Simulation summary

crystal  space group  method  remark  result
cubic Ag6InSn  Fm-3m  HSE  doubtful: it includes the strain energy of another functional's geometry  ΔHf 0.0 eV per atom
tetragonal Ru3Ti2Zr  P4/mmm  OFR2  -  density of states N(E) averaged over approximately EF ± 0.2 eV 0.257 states/eV per atom